Simulation summary

Formula; Symmetry; Case; Theory; Remark; Result
CuAl2; I4/mcm; free-standing 2.26 nm thick (110) film, 21 atomic layers, both faces Al-terminated and cut 1.35 Å above the next Al layer, 300 K, current along [1-1-1]; RPBE on rescaled r2SCAN geometries; not checked against measurements; "width-normalised ballistic conductance for a chemical potential shift of -0.2 eV 22.6 G₀/nm; width-normalised ballistic conductance for a chemical potential shift of -0.1 eV 22.9 G₀/nm; width-normalised ballistic conductance for a chemical potential shift of +0.1 eV 22.5 G₀/nm; width-normalised ballistic conductance for a chemical potential shift of +0.2 eV 21.3 G₀/nm"
Cu; Fm-3m; freestanding (110) thin film (t = 3.03 nm), 24 monolayers, 300 K, transport along [001]; RPBE on rescaled r2SCAN geometries; not checked against measurements; "width-normalised ballistic conductance for a chemical potential shift of -0.2 eV 32.3 G₀/nm; width-normalised ballistic conductance for a chemical potential shift of -0.1 eV 34.0 G₀/nm; width-normalised ballistic conductance for a chemical potential shift of +0.1 eV 36.0 G₀/nm; width-normalised ballistic conductance for a chemical potential shift of +0.2 eV 37.2 G₀/nm"
AlRu; Pm-3m; freestanding (110) thin film (t = 0.63 nm), 3 layers of atoms, upper face decorated with ordered oxygen adatoms (7.9 nm⁻²), J ∥ [001], T = 300 K; r²SCAN; "not checked against measurements; magnetic here, unlike the bulk, perhaps spuriously; functionals differ widely on its moments"; "width-normalised ballistic conductance for a chemical potential shift of -0.2 eV 9.84 G₀/nm; width-normalised ballistic conductance for a chemical potential shift of -0.1 eV 8.59 G₀/nm; width-normalised ballistic conductance for a chemical potential shift of +0.1 eV 8.37 G₀/nm; width-normalised ballistic conductance for a chemical potential shift of +0.2 eV 7.41 G₀/nm"
AlNi; Pm-3m; freestanding (111) thin film (t = 3.06 nm), conduction along [1-21] at 300 K, 37 layers of atoms, each face ending in aluminum; r²SCAN; not checked against measurements; "ballistic conductance per unit width 28.0 G₀/nm; G_ballistic/A 0.711 ×10¹⁵ S/m²; ballistic G/A as a fraction of the bulk value 0.679; relative conductivity σ/σ_bulk (constant-τ approximation, same τ for both) 0.595"
Os; P63/mmc; freestanding (11-20) thin film (t = 0.69 nm), 5 monolayers, 300 K, transport along [0001]; PBEsol on rescaled r2SCAN geometries; not checked against measurements; "width-normalised ballistic conductance for a chemical potential shift of -0.2 eV 12.0 G₀/nm; width-normalised ballistic conductance for a chemical potential shift of -0.1 eV 12.5 G₀/nm; width-normalised ballistic conductance for a chemical potential shift of +0.1 eV 11.2 G₀/nm; width-normalised ballistic conductance for a chemical potential shift of +0.2 eV 11.5 G₀/nm"
IrAl; Pm-3m; free-standing 0.64 nm thick (110) film, 3 atomic layers, with 7.9 O atoms/nm² adsorbed in an ordered layer on the top face, 300 K, current along [001]; RPBE on rescaled r2SCAN geometries; not checked against measurements; "ballistic conductance per unit width 7.21 G₀/nm; G_ballistic/A 0.869 ×10¹⁵ S/m²; ballistic G/A as a fraction of the bulk value 2.52; relative conductivity σ/σ_bulk (constant-τ approximation, same τ for both) 2.06; ballistic conductance relative to the clean film along the same crystal direction 0.834"
TiSi; Pnma; free-standing 0.65 nm thick (100) film, 8 atomic layers, both faces Ti-terminated and cut 0.86 Å above the next Si layer, 300 K, current along [001]; r²SCAN; "not checked against measurements; very sensitive to the Fermi level"; "width-normalised ballistic conductance for a chemical potential shift of -0.2 eV 3.89 G₀/nm; width-normalised ballistic conductance for a chemical potential shift of -0.1 eV 1.56 G₀/nm; width-normalised ballistic conductance for a chemical potential shift of +0.1 eV 2.64 G₀/nm; width-normalised ballistic conductance for a chemical potential shift of +0.2 eV 4.94 G₀/nm"
Ru; P63/mmc; free-standing 0.7 nm thick (10-10) film, 6 atomic layers, both faces Ru-terminated and cut 0.78 Å above the next layer, with 8.7 O atoms/nm² adsorbed in an ordered layer on the top face, 300 K, current along [1-210]; r²SCAN; "not checked against measurements; magnetic here, unlike the bulk, perhaps spuriously; functionals differ widely on its moments"; "width-normalised ballistic conductance for a chemical potential shift of -0.2 eV 11.5 G₀/nm; width-normalised ballistic conductance for a chemical potential shift of -0.1 eV 12.1 G₀/nm; width-normalised ballistic conductance for a chemical potential shift of +0.1 eV 12.8 G₀/nm; width-normalised ballistic conductance for a chemical potential shift of +0.2 eV 13.0 G₀/nm"
Pt; Fm-3m; freestanding (111) thin film (t = 4.07 nm), 18 monolayers, 300 K, transport along [10-1]; PBEsol + non-self-consistent spin-orbit coupling; not checked against measurements; "width-normalised ballistic conductance for a chemical potential shift of -0.2 eV 87.5 G₀/nm; width-normalised ballistic conductance for a chemical potential shift of -0.1 eV 89.5 G₀/nm; width-normalised ballistic conductance for a chemical potential shift of +0.1 eV 71.4 G₀/nm; width-normalised ballistic conductance for a chemical potential shift of +0.2 eV 64.1 G₀/nm"
Mo; Im-3m; freestanding (110) thin film (t = 0.67 nm), 3 layers of atoms, upper face decorated with ordered chlorine adatoms (7.1 nm⁻²), J ∥ [001], T = 300 K; RPBE on rescaled r2SCAN geometries; "not checked against measurements; the adsorbed atoms are so close that they probably repel and overlap"; "ballistic conductance per unit width 9.00 G₀/nm; G_ballistic/A 1.04 ×10¹⁵ S/m²; ballistic G/A as a fraction of the bulk value 0.831; relative conductivity σ/σ_bulk (constant-τ approximation, same τ for both) 0.518; ballistic conductance relative to the clean film along the same crystal direction 0.692"
Ir; Fm-3m; free-standing 0.96 nm thick (100) film, 5 atomic layers, 300 K, current along [011]; RPBE on rescaled r2SCAN geometries; not checked against measurements; "width-normalised ballistic conductance for a chemical potential shift of -0.2 eV 21.3 G₀/nm; width-normalised ballistic conductance for a chemical potential shift of -0.1 eV 21.0 G₀/nm; width-normalised ballistic conductance for a chemical potential shift of +0.1 eV 21.0 G₀/nm; width-normalised ballistic conductance for a chemical potential shift of +0.2 eV 22.0 G₀/nm"
Rh; Fm-3m; freestanding (100) thin film (t = 0.76 nm), 4 layers of atoms, upper face decorated with ordered fluorine adatoms (6.9 nm⁻²), J ∥ [001], T = 300 K; RPBE on rescaled r2SCAN geometries; "not checked against measurements; functionals differ widely on its moments"; "width-normalised ballistic conductance for a chemical potential shift of -0.2 eV 17.0 G₀/nm; width-normalised ballistic conductance for a chemical potential shift of -0.1 eV 16.1 G₀/nm; width-normalised ballistic conductance for a chemical potential shift of +0.1 eV 13.6 G₀/nm; width-normalised ballistic conductance for a chemical potential shift of +0.2 eV 13.0 G₀/nm"
MoP; P-6m2; freestanding (0001) thin film (t = 0.8 nm), 5 atomic layers, Mo-terminated on both sides, ordered N adlayer of 5.5 atoms/nm² on the top surface, T = 300 K, transport along [11-20]; RPBE on rescaled r2SCAN geometries; not checked against measurements; "ballistic conductance per unit width 4.10 G₀/nm; G_ballistic/A 0.397 ×10¹⁵ S/m²; ballistic G/A as a fraction of the bulk value 0.657; relative conductivity σ/σ_bulk (constant-τ approximation, same τ for both) 0.249"
CoSi2; Fm-3m; free-standing 3.07 nm thick (111) film, 30 atomic layers, both faces Si-terminated and cut 0.77 Å above the next Co layer, 300 K, current along [10-1]; r²SCAN; not checked against measurements; "width-normalised ballistic conductance for a chemical potential shift of -0.2 eV 31.2 G₀/nm; width-normalised ballistic conductance for a chemical potential shift of -0.1 eV 30.4 G₀/nm; width-normalised ballistic conductance for a chemical potential shift of +0.1 eV 28.8 G₀/nm; width-normalised ballistic conductance for a chemical potential shift of +0.2 eV 26.6 G₀/nm"
Al3Sc; Pm-3m; free-standing 1.18 nm thick (111) film, 5 atomic layers, 300 K, current along [1-21]; PBEsol on rescaled r2SCAN geometries; not checked against measurements; "ballistic conductance per unit width 5.30 G₀/nm; G_ballistic/A 0.349 ×10¹⁵ S/m²; ballistic G/A as a fraction of the bulk value 0.616; relative conductivity σ/σ_bulk (constant-τ approximation, same τ for both) 0.330"
CoSi; P213; freestanding (110) thin film (t = 1.24 nm), 24-atomic-layer slab, Si-terminated on both sides, each cut 0.58 Å above the next Co/Si layer, transport along [1-10] at 300 K; r²SCAN; "not checked against measurements; magnetic here, unlike the bulk, perhaps spuriously; functionals differ widely on its moments"; "ballistic conductance per unit width 2.10 G₀/nm; G_ballistic/A 0.132 ×10¹⁵ S/m²; ballistic G/A as a fraction of the bulk value 2.00; relative conductivity σ/σ_bulk (constant-τ approximation, same τ for both) 2.25; majority-spin ballistic conductance fraction G_maj/(G_maj + G_min) 62 %"
TiSi2; Fddd; freestanding (001) thin film (t = 1.07 nm), a shortest and c longest, 5 atomic planes, 5.1 ordered F adatoms per nm² on the top side, I ∥ [100] at 300 K; RPBE on rescaled r2SCAN geometries; not checked against measurements; "width-normalised ballistic conductance for a chemical potential shift of -0.2 eV 6.83 G₀/nm; width-normalised ballistic conductance for a chemical potential shift of -0.1 eV 5.95 G₀/nm; width-normalised ballistic conductance for a chemical potential shift of +0.1 eV 5.94 G₀/nm; width-normalised ballistic conductance for a chemical potential shift of +0.2 eV 7.03 G₀/nm"
CoAl; Pm-3m; free-standing 3.02 nm thick (111) film, 37 atomic layers, both faces Al-terminated, 300 K, current along [1-21]; r2SCAN on rescaled PBEsol geometries; not checked against measurements; "width-normalised ballistic conductance for a chemical potential shift of -0.2 eV 15.4 G₀/nm; width-normalised ballistic conductance for a chemical potential shift of -0.1 eV 15.9 G₀/nm; width-normalised ballistic conductance for a chemical potential shift of +0.1 eV 15.4 G₀/nm; width-normalised ballistic conductance for a chemical potential shift of +0.2 eV 17.0 G₀/nm"
Mo3Si; Pm-3n; freestanding (111) thin film (t = 0.46 nm), conduction along [10-1] at 300 K, 7 layers of atoms, each face ending in silicon; r²SCAN; not checked against measurements; "ballistic conductance per unit width 1.75 G₀/nm; G_ballistic/A 0.296 ×10¹⁵ S/m²; ballistic G/A as a fraction of the bulk value 0.379; relative conductivity σ/σ_bulk (constant-τ approximation, same τ for both) 0.0980"
Pd2Si; P-62m; freestanding (0001) thin film (t = 0.19 nm), 1 atomic layer, both faces Pd/Si-terminated and cut 1.75 Å above the next Pd/Si layer, 300 K, current along [11-20]; PBEsol + non-self-consistent spin-orbit coupling on rescaled r2SCAN geometries; not checked against measurements; "width-normalised ballistic conductance for a chemical potential shift of -0.2 eV 2.80 G₀/nm; width-normalised ballistic conductance for a chemical potential shift of -0.1 eV 2.83 G₀/nm; width-normalised ballistic conductance for a chemical potential shift of +0.1 eV 3.30 G₀/nm; width-normalised ballistic conductance for a chemical potential shift of +0.2 eV 3.86 G₀/nm"
NiSi2; Fm-3m; freestanding (100) thin film (t = 2.87 nm), conduction along [001] at 300 K, 21 layers of atoms, each face ending in silicon; RPBE on rescaled r2SCAN geometries; not checked against measurements; "ballistic conductance per unit width 21.7 G₀/nm; G_ballistic/A 0.576 ×10¹⁵ S/m²; ballistic G/A as a fraction of the bulk value 1.01; relative conductivity σ/σ_bulk (constant-τ approximation, same τ for both) 0.953"
ZrN; Fm-3m; free-standing 1.19 nm thick (111) film, 9 atomic layers, both faces Zr-terminated, 300 K, current along [10-1]; PBEsol on rescaled r2SCAN geometries; not checked against measurements; "width-normalised ballistic conductance for a chemical potential shift of -0.2 eV 12.1 G₀/nm; width-normalised ballistic conductance for a chemical potential shift of -0.1 eV 11.5 G₀/nm; width-normalised ballistic conductance for a chemical potential shift of +0.1 eV 10.1 G₀/nm; width-normalised ballistic conductance for a chemical potential shift of +0.2 eV 10.4 G₀/nm"
MoSi2; I4/mmm; freestanding (101) thin film (t = 0.59 nm), [1-1-1] transport at 300 K, 6 atomic layers, two Si-terminated surfaces with an as-cut outer Si–Mo interlayer distance of 0.99 Å; RPBE on rescaled r2SCAN geometries; not checked against measurements; "ballistic conductance per unit width 4.59 G₀/nm; G_ballistic/A 0.594 ×10¹⁵ S/m²; ballistic G/A as a fraction of the bulk value 4.09; relative conductivity σ/σ_bulk (constant-τ approximation, same τ for both) 2.51"
WSi2; I4/mmm; freestanding (101) thin film (t = 2.97 nm), [010] transport at 300 K, 30 atomic layers, two Si-terminated surfaces with an as-cut outer Si–W interlayer distance of 0.99 Å; PBEsol on rescaled r2SCAN geometries; not checked against measurements; "ballistic conductance per unit width 10.7 G₀/nm; G_ballistic/A 0.279 ×10¹⁵ S/m²; ballistic G/A as a fraction of the bulk value 2.06; relative conductivity σ/σ_bulk (constant-τ approximation, same τ for both) 1.27"